Quantum ESPRESSO (PBE, equivalent core) run on NC–Si(NH)–O–Si–H dimers at +1.5% strain finished: ΔBE(O 1s) = -0.58 eV, shift in 2p binding energy of the Si atom on the right = 1.13 eV
PBE run on BaAl2 [P4/nmm] finished: V/N = 29.4 A^3/atom
Our DFT code (r²SCAN) run on as-grown Si:Ga (Ga concentration 10^19.4 cm⁻³, growth at 650 °C) (remark: an upper limit) finished: log10 of the compensating charge concentration in cm⁻³ = 12
r²SCAN run on Mg3HfB4 [P-6m2] finished: D_calc = 4.76 g/cm³, energy above the convex hull of competing phases = 40 meV atom⁻¹, atomisation energy per atom = 4.96 eV per atom, total density of states (TDOS) at EF = 0.18 per eV per atom
r²SCAN run on BaMgGa2C6 [P6mm] finished: E_f = -0.14 eV per atom
Quantum ESPRESSO (PBE, equivalent core) run on H–Si(NH)–O–Si(O)–H dimers at +2% strain finished: ΔBE(N 1s) = -1.38 eV, shift in 2p binding energy of the Si atom on the right = 1.71 eV
HSE (33% exact exchange) defect energies in mass action run on ZnTe with 10^16.7 arsenic dopant atoms per cubic centimetre, synthesized at 650 °C with the anion share set to 0.2 (remark: an upper limit) finished: log10 of the compensating charge concentration in cm⁻³ = 12
HSE06 run on Ca4Bi2Se [I-42d] finished: calculated VBM–CBM gap = 1.39 eV